r2SCAN predicts that tetragonal FeAlGe in P4/nmm, No. 129 has a lattice constant a of 3.940 Å, a lattice constant c of 5.445 Å, a density of 6.108 g/cm³, a mean distance to the nearest neighbour of 2.438 Å and a shortest distance between two atoms of 2.424 Å. PBEsol predicts that Zn substituting for Cu in Cu2GeS3 in Imm2 (1 in 10) has a substitution energy of -0.34 eV. HSEsol gives the (010) surface of MgPb4Se5 in C2/m (8.4 Å film) an electron affinity of 3.34 eV. HSE06 predicts that Al substituting for Zn in TaNi6Zn in P-6m2 (1 in 6) has a substitution energy of -1.45 eV. r2SCAN+rVV10 gives SnGeSTe in Pm a calculated band gap of 0.63 eV. PBEsol+SOC predicts that the (100) tetragonal PrSF surface in P4/nmm, No. 129 (3.9 Å film) has a magnetic moment of 0.65 μB/atom. r2SCAN gives tetragonal La6Sn3O2 in I4/mmm, No. 139 a lattice constant a of 4.926 Å, a lattice constant c of 26.54 Å, a density of 6.300 g/cm³, a mean distance to the nearest neighbour of 2.723 Å and a shortest distance between two atoms of 2.438 Å. DD-r2SCANH gives a neutral vacancy on the Cl sublattice (next to 3 Mn) in monoclinic MgMn2Cl6 in C2/m, No. 12 (36-atom cell) (remark: not the ground state; doubtful) a calculated widest gap near the Fermi level of 3.278 eV. r2SCAN gives monoclinic Ca6SeTe4S in C2/m, No. 12 a formation energy of -2.04 eV/atom. HSE06 gives tetragonal ZrTiAg in P4/nmm, No. 129 an elastic constant C33 of 186.7 GPa, an elastic constant C44 of 59.43 GPa, a Poisson's ratio (Hill average) of 0.316, a longitudinal speed of sound in a polycrystal of 4.986 km/s, a transverse speed of sound in a polycrystal of 2.588 km/s and an elastic Debye temperature of 322.3 K. PET-OMat-S (machine-learned potential) gives the (110) cubic CrMnRuSb surface in F-43m, No. 216 (8.6 Å film) a surface energy of 1.21 J/m2. HSE06 gives Mg4Au5Cu in P4/mmm a formation energy of -0.49 eV/atom.